{"compound": "Si(100)-(2×1), with one Br on each dimer atom", "system": "etch step (*Si)2(*SiBr)SiBr + HBr(g) → (*Si)(*SiBr)SiBr2 + *SiH (HBr breaking the Si-Si back bond), 1.18 nm² cell", "method": "r2SCAN+rVV10", "remark": "not checked against measurements", "initial-state adsorption energy E_ads (negative values indicate binding) [eV]": -0.21, "minimum ΔE_rxn over the sites sampled (separated reactants → product) [eV]": 0.54}
{"compound": "homogeneous gas reaction in which NbCl₅ and BH₃ swap ligands to yield NbHCl₄ and BH₂Cl", "method": "collision-limit rate theory on PW6B95-D3(BJ)//ωB97X-D3(BJ)", "remark": "not checked against measurements; no saddle was found, and the real rate may be far lower", "upper-bound log₁₀[k∞(100 °C)/(cm³ molec⁻¹ s⁻¹)]": -9.3, "upper-bound log₁₀[k∞(200 °C)/(cm³ molec⁻¹ s⁻¹)]": -9.2, "upper-bound log₁₀[k∞(300 °C)/(cm³ molec⁻¹ s⁻¹)]": -9.2, "upper-bound log₁₀[k∞(400 °C)/(cm³ molec⁻¹ s⁻¹)]": -9.1}
{"compound": "the aqueous reaction HCl + [Ga(OH)3(NH2)]⁻ → NH3 + [GaCl(OH)3]⁻", "system": "undissociated molecules at 1 mol/L in pure water, no explicit solvent", "method": "PBE0-D3(BJ)/SMD//B3LYP-D4", "remark": "checked against only a few measurements", "ΔrG(25 °C) [kJ/mol]": -129.9}
{"compound": "gas-phase reaction Hf(NMe2)4 → Hf(NMe2)3 + NMe2", "method": "ωB97M-V//PBE0-D3(BJ)", "remark": "not checked against measurements", "DH_298 (bond dissociation enthalpy) [kJ/mol]": 394.5, "ΔG_rxn at 298 K and 1 bar [kJ/mol]": 340, "ΔG_rxn at 500 K and 1 bar [kJ/mol]": 302, "ΔG_rxn at 700 K and 1 bar [kJ/mol]": 264}
{"compound": "O/Ge(100), coverage 12.5 O nm⁻², adsorbed on the clean p(2×2) buckled-dimer reconstruction", "system": "cell area 1.28 nm²", "method": "r2SCAN+rVV10", "remark": "a rebuilt layer, which a real surface needn't reach", "mean q_Bader of added O (bound to 2 Ge, at least one of them > 0.6 Å above the O) [e]": -1.28, "⟨d(O–Ge)⟩ for added O with 2-fold Ge coordination and at least one bonded Ge more than 0.6 Å above it [Å]": 1.783}
{"compound": "SiO₂(101) surface (α-cristobalite) bearing 4.9 OH/nm² as single silanols", "system": "reaction O-Ta(NMe2)4* + H → O-Ta(NMe2)3(NMeCH2)* + H2 (hydrogen abstraction by a radical; following O-H* + Ta(NMe2)5 → O-Ta(NMe2)4* + HNMe2; the grafted Ta is bonded to one O of the surface), surface supercell of 1.63 nm²", "method": "transition-state theory on ωB97M-V//r2SCAN+rVV10", "remark": "not checked against measurements", "common logarithm of the barrier-crossing frequency per free site, in s⁻¹, from the gas at 1 Torr and 100 °C": 2.8, "common logarithm of the barrier-crossing frequency per free site, in s⁻¹, from the gas at 1 Torr and 200 °C": 3.3, "common logarithm of the barrier-crossing frequency per free site, in s⁻¹, from the gas at 1 Torr and 300 °C": 3.7, "common logarithm of the barrier-crossing frequency per free site, in s⁻¹, from the gas at 1 Torr and 400 °C": 3.9}
{"compound": "Ti₂N (dititanium nitride)", "space_group": "P4₂/mnm", "system": "interstitial gold (Auᵢ) diffusion", "method": "RPBE on r2SCAN geometries", "remark": "not checked against measurements", "activation energy for migration in the [001] direction [eV]": 0.54, "migration barrier in all three dimensions [eV]": 1.94, "solution energy at the highest saddle point, relative to bulk Au [eV]": 5.27}
{"compound": "BaPtSb", "space_group": "P6̄m2", "system": "r2SCAN-relaxed structure", "method": "r2SCAN+SOC", "remark": "without dispersion, so weakly bound layers or chains may lie too far apart", "a-axis ρ₀λ figure of merit in the constant-mean-free-path approximation [×10⁻¹⁶ Ω m²]": 13.1, "ρ₀λ product along c (constant mean free path approximation) [×10⁻¹⁶ Ω m²]": 65.6, "resistivity × mean free path (constant MFP, based on direction-averaged conductivity) [×10⁻¹⁶ Ω m²]": 17.9}
{"compound": "zinc-blende GeSi", "system": "iron interstitial, ordered alloy, lowest-energy configuration for each charge state", "method": "hybrid DFT (HSE06)", "remark": "not checked against measurements", "triply degenerate eigenvalue of the elastic dipole tensor (q = 0, > 0 for dilatation of the crystal) [eV]": 1.3}
{"compound": "InGaZnO₄ (indium gallium zinc oxide)", "space_group": "P2/m", "system": "gallium-site osmium, Ga and Zn ordered in rows, charge +3, spin 1, about Cs symmetry, nucleus: In with 6 O at 2.14 to 2.39 Å, 3.72 Å from the atom with the most spin", "method": "DD-PBE0 on HSE06 geometries", "remark": "the isotropic part lacks core polarization", "indium-115 isotropic HFC constant [MHz]": -6.16, "b(¹¹⁵In) (A∥ = a + 2b) [MHz]": 1.79}
{"compound": "cyclo[C(CHC)CCHCHCH]_ad → CCHCHCHCCHC_ad on the (211) surface of Rh", "method": "r2SCAN+rVV10//rev-vdW-DF2", "remark": "the same calculation in rev-vdW-DF2 missed its lab check; the slab's lower magnetic state isn't used", "Ea from the adsorbed reactant [eV]": 1.06}
{"compound": "the aqueous cleavage of the Ge-Ge bond of GeH(GeH3)2-GeH3 (a cluster model of germanium) by F⁻", "system": "3 further explicit waters, etchant at 1 mol/L, direct path with no adduct", "method": "LC-ωPBE-D3(BJ)/SMD//B3LYP-D4", "remark": "this method missed its lab check; ωB97M-V's barriers for Ge and SiGe are far above those from measured etch rates", "Δ‡G at 25 °C (greatest increase from the reactants or any preceding local minimum) [kJ/mol]": 174.2, "base-10 logarithm of the per-bond Eyring rate in s⁻¹ at 25 °C and an etchant concentration of 1 mol L⁻¹": -17.7}
{"compound": "Pca2_1 ZrO₂:(Al,Sc) with 3.12% Al and 3.12% Sc on the cation sublattice and 1.56% charge-compensating V_O on the O sublattice", "system": "zero pressure, one Zr₃₀AlScO₆₃ SQS", "method": "r2SCAN+rVV10", "effective coordination number (ECN) of Al": 4.2, "mean bond length at Al sites [Å]": 1.863, "effective coordination number (ECN) of Zr": 6.6, "mean bond length at Zr sites [Å]": 2.141, "effective coordination number (ECN) of Sc": 6.5, "mean bond length at Sc sites [Å]": 2.141}
{"compound": "gaseous CaBr2", "method": "PBE0-D3(BJ)", "permanent dipole moment [D]": 0.01, "energy of the highest-lying occupied molecular orbital [eV]": -7.89, "calculated E_LUMO − E_HOMO [eV]": 5.67, "ZPVE [kJ/mol]": 3.5, "entropy at 298 K and standard pressure [J/(mol K)]": 307, "ω of the strongest IR band (harmonic) [cm⁻¹]": 355}
{"compound": "amorphous In-Ga-Zn-O (In:Ga:Zn = 3:1:2)", "system": "O atom (bonded to 3 Ga; 2.94 Å from the defect) at an O vacancy holding one H (charge +1; as H on metal; the missing O was bonded to 2 In and 1 Ga; nearest metals Ga at 1.8 Å, In at 2.2 Å, In at 2.4 Å, Ga at 3.4 Å and Zn at 3.5 Å)", "method": "LAK on r2SCAN geometries", "remark": "such values missed their lab check; a learned potential made the glass", "¹⁷O NMR quadrupolar coupling parameter C_Q [MHz]": 5.74}
{"compound": "reaction H₂O(a) → OH(a) + H(a) on RhSi(011) in the MnP structure with Si termination (axes b < a < c)", "method": "RPBE//rev-vdW-DF2", "Ea from the adsorbed reactant [eV]": 0.37, "TS energy vs. gas-phase reactant [eV]": 0.10}
{"compound": "(0001) face of beta-Si₃N₄ carrying 6.0 NH₂ and 6.0 NH groups per square nanometer", "system": "etch step (*N)2(*NH)Si(SH) + H2O(g) → (*N)2Si(OH)(SH)···*NH2 (H2O adding across the Si-N back bond (to *NH)), in-plane cell area of 1.50 nm²", "method": "transition-state theory on r2SCAN+rVV10", "remark": "this method missed its lab check on barriers", "log10 of the elementary-step rate per free surface site in s⁻¹ from the gas at p = 1 Torr and T = 25 °C": -20.9, "log10 of the elementary-step rate per free surface site in s⁻¹ from the gas at p = 1 Torr and T = 250 °C": -11.2, "log10 of the elementary-step rate per free surface site in s⁻¹ from the gas at p = 1 Torr and T = 600 °C": -6.0, "log₁₀ of the surface reaction rate constant k (s⁻¹) from the adsorbed state at 25 °C": -17.2, "log₁₀ of the surface reaction rate constant k (s⁻¹) from the adsorbed state at 250 °C": -4.8, "log₁₀ of the surface reaction rate constant k (s⁻¹) from the adsorbed state at 600 °C": 1.8}
{"compound": "amorphous phase of Ta₃₀Si₄₅N₂₅", "system": "quenched from the melt, no thermal motion", "method": "r2SCAN + Kubo-Greenwood on PBEsol geometries", "remark": "this method missed its lab check on glasses; such Si-rich glasses come out far too low; a learned potential made the glass", "ρ_res [μΩ·cm]": 286}
{"compound": "isolated Sn atom on a suspended pristine 1H-WS₂ monolayer", "method": "rev-vdW-DF2 on r2SCAN+rVV10 geometries", "remark": "the same calculation in r2SCAN+rVV10 missed its lab check", "binding energy at the global-minimum site with respect to the free atom, positive if bound [eV]": 1.03, "energy at the top of the pass-through barrier, relative to the atom far from the sheet [eV]": 6.22}
{"compound": "the reaction MoOI4* → MoI4* + O* on Si-terminated Mo3Si(110)", "method": "optB88-vdW//rev-vdW-DF2", "remark": "this method puts whole depositions too far uphill", "ΔrE for separately adsorbed species [eV]": -0.40}
{"compound": "bare α-Al₂O₃ (0001) substrate", "system": "C atom (bonded to 3 H and N; one of 8 alike) of intact adsorbed Zr(NMe2)4, 0.73 nm⁻² coverage", "method": "PBEsol ΔSCF on r2SCAN+rVV10 geometries", "remark": "not checked against measurements", "C 1s binding energy shift with respect to C bound to 3 H and one N in gas-phase TDMAZr [eV]": -0.14}
{"compound": "vacant O site near the boundary between non-crystalline Al₂O₃ and non-crystalline SiO₂", "system": "depth 2.6 Å from interface 1 into amorphous Al₂O₃, site bonded to 3 Al, EF at VBM(a-Al₂O₃), relative to gas-phase O₂ molecules", "method": "DFT (r2SCAN)", "remark": "one site in one model; not converged with the cell's size; not checked against measurements", "formation energy (q = -2) [eV]": 15.29}
{"compound": "GaSb (gallium(III) antimonide)", "system": "gallium-site molybdenum", "method": "DD-RSH-CAM", "highest stable charge state [e]": 1, "lowest stable charge state [e]": -1}
{"compound": "β-gallium sesquioxide", "system": "gallium-site magnesium, q = -1 defects on Ga(oct) sites at 1E20/cm³, excl. free-carrier scattering", "method": "r2SCAN + T-matrix and Boltzmann transport", "remark": "this method missed its lab check on dopants that give free carriers; the defect's scattering is probably a little low; the longest shear waves are probably too slow", "average inverse relaxation time for phonon-defect scattering at 1 THz [ns⁻¹]": 0.057}